DFT results

Q: What does HSE06 give for indium at the chromium position in A15 trichromium silicide (1 of 24 replaced)?
A: The substitution energy E_sub is 3.19 eV.

Task: estimate the PBEsol+DMFT result for a free-standing 2D crystal of monoclinic vanadium ditelluride (space group #12) (2 layers thick).
Answer: largest long-lived d-shell local moment in the paramagnetic state 1.313 μB, maximum instantaneous local moment of a d shell 2.272 μB and quasiparticle mass enhancement 1/Z 1.960

Q: What does SevenNet-0 (machine-learned potential) give for NaSrGaF₆ (space group #149)?
A: The formation energy is -3.11 eV per atom.

Task: estimate the GGA-PBEsol result for Zn substituting for Si in CaCo2SiGe (space group I4mm) (1 in 5).
Answer: substitution energy E_sub 1.83 eV

Task: estimate the PET-OMAD-S (machine-learned potential) result for TiV5W6 (space group Immm).
Answer: V/N 14.4 Å3/atom

Q: What does PBEsol+DMFT give for fluorine at the oxygen position (site 1 of 2) in Ir₂CuO₆ (space group #136) (1 of 24 replaced)?
A: The largest long-lived d-shell local moment in the paramagnetic state is 0.522 μB and the maximum instantaneous local moment of a d shell is 0.952 μB.

Task: estimate the r²SCAN result for a neutral titanium-on-niobium antisite (site 2 of 5) in TiNb₁₄Al (space group #123) (32-atom supercell).
Answer: average displacement of first-nearest-neighbor atoms away from the defect site 0.010 angstrom and greatest distance moved by any host atom 0.051 angstrom

Task: estimate the r²SCAN result for iodine at the selenium position (next to 3 Mn and 1 Ti) in Mn₂TiSe₄ (space group #1) (1 of 20 replaced).
Answer: substitution energy E_sub 0.44 eV

Q: What does HSE06 give for the (0001) surface of Sc2Pd2Sn (space group R-3m) (14.7 Å film) (remark: doubtful: it includes the strain energy of another functional's geometry)?
A: The surface energy γ is 1.42 J/m².

Task: estimate the r²SCAN+D3(BJ) result for P substituting for S (site 6 of 6) in HfTiS3Se (space group Cm) (1 in 18).
Answer: substitution energy E_sub 2.50 eV

Q: What does HSE06 give for MgHgI₂ (space group #194)?
A: The formation energy is -0.94 eV per atom.

Task: estimate the HSE06 result for the (100) Mg₃SnSe₄ surface (space group #121) (film thickness 12.3 Å).
Answer: ionisation energy 5.97 eV

Q: What does GGA-PBEsol give for TiZn₆ (space group #166)?
A: The near-Fermi-level density of states (DOS, window half-width ≈ 0.2 eV) is 0.464 states/eV per atom, the Voigt–Reuss–Hill shear modulus is 42.47 GPa, the Young's modulus (Voigt–Reuss–Hill average) is 111.0 GPa, the single-crystal elastic constant C11 is 187.8 GPa, the single-crystal elastic constant C12 is 61.91 GPa and the single-crystal elastic constant C13 is 50.18 GPa.

Q: What does LDA give for chromium at the boron position in wurtzite boron nitride (1 of 24 replaced)?
A: The total spin magnetic moment of the cell is 3 μB and the largest single-site spin moment (m_max) is 2.427 μB.

Task: estimate the HSE06 result for ScZrCoSi₂ (space group #12).
Answer: near-Fermi-level density of states (DOS, window half-width ≈ 0.2 eV) 0.305 states/eV per atom

Q: What does HSE06 give for the (001) surface of KHfO3 (space group C2/c) (8.3 Å film) (remark: doubtful: it includes the strain energy of another functional's geometry)?
A: The surface energy γ is 0.96 J/m².

Q: What does GGA-PBEsol give for Mg₂Cd₂HgSeTe₄ (space group #5)?
A: The isotropic aggregate VP is 3.296 km s⁻¹, the polycrystalline transverse sound velocity is 1.572 km s⁻¹ and the elastic Debye temperature θD is 164.9 K.

Task: estimate the HSE06 result for a neutral vacant fluorine site (site 4 of 4) in TlCdZrF₇ (space group #63) (40-atom supercell).
Answer: total spin magnetic moment of the cell 1 μB

Task: estimate the HSE06@PBE result for a free-standing 2D crystal of orthorhombic antimony selenide (space group #62) (thickness 1 layer).
Answer: calculated direct band gap 1.304 eV
Measurements on bulk Sb2Se3 (orthorhombic, Pnma) find a smallest direct gap of 1.17 eV (298 K).

Task: estimate the rev-vdW-DF2 result for a free-standing 2D crystal of HfSeH₂ (space group #166) (thickness 1 layer).
Answer: me* 0.92 m_0

Task: estimate the r²SCAN+rVV10+SOC result for TaTi₅In₂ (space group #139).
Answer: V/N 18.0 Å3/atom

Q: What does BEEF-vdW give for the (010) Nb₅TiC₆ surface (space group #12) (film thickness 9.4 Å) (remark: doubtful: it includes the strain energy of another functional's geometry)?
A: The surface energy γ is 3.20 J/m².

Task: estimate the HSE12s result for the (010) NbPdSi surface (space group #62) (film thickness 9.4 Å) (remark: doubtful: it includes the strain energy of another functional's geometry).
Answer: surface energy γ 2.53 J/m²

Task: estimate the r²SCAN result for arsenic at the phosphorus position (site 6 of 6) in InGa₂P₃ (space group #6) (1 of 12 replaced).
Answer: substitution energy E_sub 0.15 eV

Task: estimate the HSE06+D3(BJ) result for Zr₂Sn₂SSe₇ (space group #156).
Answer: calculated maximum bandgap in the neighbourhood of the Fermi energy 1.063 eV and calculated energy of the lowest unoccupied state relative to the highest occupied state 1.063 eV

Task: estimate the optB88-vdW result for Hf₂NbCN₂ (space group #107).
Answer: near-Fermi-level density of states (DOS, window half-width ≈ 0.4 eV) 0.322 states/eV per atom

Q: What does mBJ give for antimony at the polonium position in NaLiPo (space group #129) (1 of 8 replaced) (remark: doubtful)?
A: The total spin magnetic moment of the cell is 0.333 μB and the largest single-site spin moment (m_max) is 0.094 μB.

Q: What does r²SCAN+D3(BJ) give for a neutral tantalum-on-molybdenum antisite (site 2 of 2) in Ta₂Mo₂S₇Te (space group #156) (36-atom supercell)?
A: The average displacement of first-nearest-neighbor atoms away from the defect site is 0.027 angstrom and the greatest distance moved by any host atom is 0.032 angstrom.

Task: estimate the r²SCAN+D3(BJ) result for a neutral vacant carbon site (site 1 of 3) in NbTi₅C₆ (space group #164) (relative to the pure elements, supercell of 48 atoms) (remark: doubtful: it includes the strain energy of another functional's geometry).
Answer: formation energy 1.38 eV

Task: estimate the r²SCAN result for a neutral vacant nickel site (site 2 of 5) in VNi₁₄Ge (space group #123) (32-atom supercell) (remark: doubtful).
Answer: near-Fermi-level density of states (DOS, window half-width ≈ 0.4 eV) 0.957 states/eV per atom, spin polarization near EF -60.29 %, total spin magnetic moment of the cell 12.22 μB and largest single-site spin moment (m_max) 0.915 μB

Task: estimate the r²SCAN+rVV10 result for In₂ZrBr₆ (space group #148).
Answer: me* 1.81 m_0

Task: estimate the SevenNet-0 (machine-learned potential) result for NiCuAl₃ (space group #160).
Answer: single-crystal elastic constant C44 32.75 GPa, VRH Poisson's ratio 0.387, isotropic aggregate VP 5.621 km s⁻¹, polycrystalline transverse sound velocity 2.412 km s⁻¹ and elastic Debye temperature θD 337.5 K